Computed values

When tetragonal PZT 50/50 (P4/mmm) (starting from the P4/mmm structure) is calculated with DFT (PBEsol) (remark: doubtful: it includes the strain energy of another functional's geometry), the ΔEf is -2.4 eV per atom.
We ran r2SCAN meta-GGA on tetragonal WNbCo6 (P4/mmm) (biaxial ε∥ = +2.4%, (001) plane) and found that its average volume per atom is 12 A^3/atom.
When orthorhombic MnFeNi2 (Imm2) is calculated with DFT (PBEsol), the average DOS within approximately ±0.4 eV of the Fermi level is 1.365 states/eV per atom and the largest atomic spin magnetic moment is 2.273 μ_B.
We ran DFT (PBEsol) on orthorhombic ZrSnSi2O8 (Immm) (-4.5% biaxial strain parallel to (001), zero out-of-plane strain) and found that its average nearest-neighbor distance is 1.771 Å, its minimum first-shell coordination distance d_min of Zr is 1.967 Å and its maximum first-shell bond length around zirconium is 2.080 Å.
We ran AM05 on monoclinic Ag2In2SeS3 (C2) (remark: doubtful: it includes the strain energy of another functional's geometry) and found that its ΔEf is -0.4 eV per atom.
We ran DFT-LDA on hexagonal SnCdSe2 (P-6m2) (lattice fixed to that of SnHgSe2) (remark: doubtful) and found that its average DOS within approximately ±0.2 eV of the Fermi level is 0.056 states/eV per atom.
When orthorhombic ordered AlP0.75Sb0.25 (Amm2) is calculated with MACE-MPA-0 (machine-learned potential), the G_Hill is 37.92 GPa, the E_VRH is 98.90 GPa, the Hill-averaged Poisson ratio is 0.304, the HV (empirical estimate) is 5.726 GPa, the longitudinal acoustic velocity (polycrystalline average) is 6.736 km/s and the speed of sound (shear waves, polycrystal) is 3.575 km/s.
When tetragonal ordered AlSb0.5P0.5 (P-4m2) is calculated with DFT (PBE), the ΔEf is -0.3 eV per atom.